AlLiP2S6, substitutional selenium on the phosphorus site in a sheet, 1 in 8 | HSE06 (remark: doubtful) | computed largest energy gap near the Fermi level: 1.427 eV
Al5As2Sb3 (Cm) | HSE06 | computed E_g: 1.67 eV
Sc6TeSSe (Cm) | PET-MAD-S 1.6 (machine-learned potential) | volume: 21.3 A^3/atom
Pb5S2I6 (C2/m), 2D sheet, 3 layers | HSE06 | electron affinity (EA): 3.80 eV
Sc7Sn2Te2 (Imm2) | r2SCAN | mean density of states in a window of roughly ±0.4 eV centred on E_F: 0.988 states/eV per atom
ZnCr2C (R-3m) | r2SCAN | mean density of states in a window of roughly ±0.2 eV centred on E_F: 0.890 states/eV per atom | average Fermi velocity: 2.666 10⁵ m/s
ZnCd4Mg2Se7 (R3m), neutral missing selenium atom (site 4 of 7), 42-atom cell, from the pure elements | LDA (remark: doubtful: it includes the strain energy of another functional's geometry) | energy of formation: 3.27 eV
In2Mg4AsPN8 (Pm) | vdW-DF-cx | mixing energy relative to Mg2InPN4 and Mg2InAsN4 in the Pmn21 structure: 4.484 meV atom⁻¹